Simulation summary

With DFT (PBEsol), we obtain for H substituting for O in corundum-type V2O3 (R-3c) (1 in 24) (remark: doubtful: the cell isn't fully relaxed) a DOS within ~0.4 eV of EF of 0.549 states/eV per atom, a near-EF spin polarization of 14.73 %, a total magnetic moment per cell of 16.13 Bohr magnetons and a max. atomic spin moment ms of 0.923 Bohr magnetons.
With OFR2, we obtain for orthorhombic PtCuAl6 (No. 47) a DOS within ~0.4 eV of EF of 0.323 states/eV per atom.